Formula	Space group	Theory	Bulk modulus B0 [GPa]
cubic Sr₄BiTe₃	Pm3̄m	r²SCAN+rVV10	34
C22H16N2O14	P-1	r²SCAN+rVV10	20
trigonal GdCrTeO₆	P3̄1c	r²SCAN+U	158
cubic MgZrPdAu	F4̄3m	DFT-r2SCAN	130
Zr3TaRu4	R-3m	DFT-r2SCAN	209
monoclinic Sc₂PdZn₆	C2/m	DFT-r2SCAN	99
triclinic Sr₃Ga₃N₅	P1̄	DFT-r2SCAN	103
hexagonal Sc₃Ru₃AsP₂	P6̄2m	DFT-r2SCAN	182
TiNiIr2	P4/mmm	DFT-r2SCAN	281
trigonal Ba₈Ta₇O₂₄	P3m1	DFT-r2SCAN	130
monoclinic TiF₄ (titanium(IV) fluoride)	C2/c	r²SCAN+rVV10	20
monoclinic Rb₃BP₂	C2/c	r²SCAN+rVV10	20
orthorhombic LiLa₄NiO₈	Cmmm	r²SCAN+U	148
cubic Ca₈N₄S	F4̄3m	DFT-r2SCAN	54
monoclinic Ti₂S₃ (titanium sesquisulfide)	C2/m	DFT-r2SCAN	85
rhombohedral La₃MoO₆	R3̄	r²SCAN+U	124
Ca3AuAl3Ge2	P-62m	DFT-r2SCAN	69
tetragonal LaScPt	P4/nmm	DFT-r2SCAN	79
C11H19NO4	P1	r²SCAN+rVV10	13
double perovskite Sr₂ZnUO₆	-	DFT-r2SCAN	127
YMg2Sn3	Cmmm	DFT-r2SCAN	57
Er3NiGaS7	P63	DFT-r2SCAN	70
tetragonal FeCo₆	I4/mmm	DFT-r2SCAN	204
triclinic AuInSe₂	P1̄	r²SCAN+rVV10	29
SrNiPdZn	R3m	DFT-r2SCAN	61
CaMg6ZnO8	P4/mmm	DFT-r2SCAN	159
triclinic KAsClF₃	P1̄	DFT-r2SCAN	18
WMo	P-1	DFT-r2SCAN	296
GeIrS3	P21/m	r²SCAN+rVV10	51
rhombohedral Zr₃VF₁₅	R3̄c	r²SCAN+U	108
tetragonal Cu₂ZnO₄	I4₁/amd	DFT-r2SCAN	96
monoclinic TaNi₂TeSe₂	P2₁/m	r²SCAN+rVV10	36